Mo2CoNiSi2 (R3m) was studied in r2SCAN+rVV10, where its atomic volume equals 14.0 Å³ per atom. BaPdP (P63/mmc) was studied in DFT-PBEsol, where its atomic volume equals 23.5 Å³ per atom. BaSrNiBiO6 (I-4m2) was studied in PET-OMAD-S (machine-learned potential), where its atomic volume equals 13.1 Å³ per atom. Ta3NbZn12 (P-6m2) was studied in DFT-PBEsol, where its atomic volume equals 15.2 Å³ per atom. Sr2Pb4TeSe5 (C2) was studied in PET-OMat-S (machine-learned potential), where its atomic volume equals 31.5 Å³ per atom. Within DFT-PBEsol, Zr4AlIn (Amm2) is found to have an atomic volume of 20.8 Å³ per atom. Within DFT-PBEsol, InNiSb (F-43m) is found to have an atomic volume of 19.7 Å³ per atom. Within DFT-PBEsol, Sc6RuIr4 (Immm) is found to have an atomic volume of 17.4 Å³ per atom.